Mg4Ag5Bi (P4/mmm)
functional: HSE06
electronic DOS in a window of about ±0.2 eV centered on the Fermi energy: 0.302 states/eV per atom

MnHfSb2 (P-3m1)
functional: PBEsol
electronic DOS in a window of about ±0.2 eV centered on the Fermi energy: 0.670 states/eV per atom
average vF: 3.714 10⁵ m/s
spin polarization near the Fermi level: -2.25 %
VRH shear modulus G: 46.82 GPa
aggregate Young's modulus Y (VRH): 115.9 GPa
stiffness matrix element C11: 104.9 GPa

orthorhombic Cu5Ag (Cmmm), (010) facet, 5.5 Å film
functional: LDA
electronic DOS in a window of about ±0.2 eV centered on the Fermi energy: 0.355 states/eV per atom

rhombohedral PdCoSi4 (R-3m), (11-20) facet, 5.8 Å film
functional: r2SCAN
remark: doubtful: the cell's symmetry or starting geometry may have kept it from a lower structure
electronic DOS in a window of about ±0.2 eV centered on the Fermi energy: 0.450 states/eV per atom

monoclinic In2Sb2S3Te3 (Pm)
functional: r2SCAN+D3(BJ)
electronic DOS in a window of about ±0.2 eV centered on the Fermi energy: 0.196 states/eV per atom

monoclinic MoTa5 (C2/m), (100) facet, 19.6 Å film
functional: PBEsol
electronic DOS in a window of about ±0.2 eV centered on the Fermi energy: 0.995 states/eV per atom

tetragonal Ir5Ru4V4 (I4/m), (100) facet, 9.7 Å film
functional: r2SCAN
electronic DOS in a window of about ±0.2 eV centered on the Fermi energy: 0.943 states/eV per atom

tetragonal Y4SiGeS2 (I-4m2), (100) facet, 11.3 Å film
functional: optB88-vdW
electronic DOS in a window of about ±0.2 eV centered on the Fermi energy: 0.225 states/eV per atom